First-principles data

crystal	symmetry	system	method	remark	formation enthalpy [eV]
Ni$_{2}$W	Immm, No. 71	neutral Ni vacancy, 27-site supercell, μ_Ni at the Ni-rich limit	r2SCAN meta-GGA	-	2.26
Tl$_{2}$SeI$_{4}$	I4/mmm, No. 139	neutral I vacancy, 28-atom host supercell, chemical potentials taken from the elemental phases	SevenNet-0 (machine-learned potential)	-	0.63
CuCo$_{4}$	I4/mmm, No. 139	neutral Co vacancy (next to 12 Co), 25-site supercell, μ_Cu at the Cu-rich limit	PET-OMat-S (machine-learned potential)	-	1.89
Ti6CuGa2	P-62m	neutral Ga vacancy, 27-atom cell, from the pure elements	PET-OMat-S (machine-learned potential)	-	2.66
Ca$_{2}$SrBa$_{9}$	P4/mmm, No. 123	neutral Ba vacancy (next to 4 Ba and 4 Ca), 24-atom host supercell, chemical potentials taken from the elemental phases	WC	doubtful: it includes the strain energy of another functional's geometry	2.51
ThOHCl	R$\bar{3}$m, No. 166	neutral Cl vacancy, 32-atom host supercell, chemical potentials taken from the elemental phases	rVV10	-	4.40
CoPtNi6	P-6m2	neutral Pt-on-Ni antisite (site 1 of 2), 24-atom cell, from the pure elements	PET-OMat-S (machine-learned potential)	-	0.00
MoSTe	P$\bar{6}$m2, No. 187	neutral S-on-Te antisite defect, 54-atom host supercell, chemical potentials taken from the elemental phases	rVV10	-	-1.48
AgPt$_{9}$Ta$_{2}$	P4/mmm, No. 123	neutral Ta vacancy, 24-atom host supercell, chemical potentials taken from the elemental phases	DFT (PBEsol)	-	3.96
Ga$_{4}$Au$_{3}$PdBa$_{2}$	P$\bar{4}$m2, No. 115	neutral Ba vacancy, 30-atom host supercell, chemical potentials taken from the elemental phases	HSE06 hybrid DFT	doubtful: it includes the strain energy of another functional's geometry	3.22
Sn$_{3}$MgCa$_{4}$	C2/c, No. 15	neutral Ca-on-Sn antisite defect (next to 8 Ca and 2 Sn), 32-atom host supercell, chemical potentials taken from the elemental phases	PET-OMAD-S (machine-learned potential)	-	2.03
Mg3Cd3Zn2O8	Amm2	neutral O vacancy (next to 2 Mg and 4 Zn), 32-atom cell, from the pure elements	HSE06 hybrid DFT	doubtful: it includes the strain energy of another functional's geometry	4.95